| crystal | symmetry | case | functional | remark | quadrupole coupling eQVzz/h of ²⁵Mg [MHz] | net spin on the atom (in its Voronoi cell) [electrons] |
|---|---|---|---|---|---|---|
| MgO | Fm-3m | Al on Mg's site next to a vacancy of Mg, charge 0, spin 1/2, about Cs symmetry, nucleus: Mg with 6 O at 2.03 to 2.15 Å, 2.15 Å from the atom with the most spin, mean of 2 alike | DD-PBE0 on HSE06 geometries | HSE06, which gave the structure, may spread the hole too far; its structure isn't quite that of the measured centre | 4.38 | -0.005 |
| beta-gallia | - | Ge–Mg defect pair (Ge_Ga–Mg_Ga), charge +1, spin 1/2, on the Ga site with 4 O at a mean 1.84 Å and the Ga site with 6 O at a mean 2.00 Å, about C1 symmetry, nucleus: Mg with 6 O at 1.99 to 2.11 Å, part of the defect, 2.1 Å from the atom with the most spin | DD-PBE0 on HSE06 geometries | - | -4.65 | -0.003 |